Cd₃TeSe₂ (Fdd2) by r²SCAN+rVV10 -> G 14 GPa, tensile modulus 39 GPa
In3AlO6 (R-3) by r²SCAN -> G 78 GPa, tensile modulus 205 GPa
Y4TiN4 (I4/m) by r²SCAN -> G 92 GPa, tensile modulus 226 GPa
CuHg2GaSe4 (I-42m) by r²SCAN+rVV10 -> G 19 GPa, tensile modulus 51 GPa